orthorhombic SnTa3 (Cmcm) / DFT-r2SCAN / mass density: 14.67 g cm⁻³ / mean nearest-neighbour distance: 2.803 Å / a-axis length: 5.794 Å / b lattice parameter: 10.56 Å / length of lattice vector c: 4.897 Å / Ta-site bond length averaged over the 12 nearest neighbours: 2.977 Å
tetragonal In2Pd3W (P4/mmm) / DFT-r2SCAN / lowest zone-centre optic mode frequency (negative when imaginary): 58.94 cm-1